{"formula": "Mg2PbS3", "sg": "P-3m1, trigonal", "case": "+2% (0001) biaxial strain", "xc": "r²SCAN", "computed band gap [eV]": 1.75}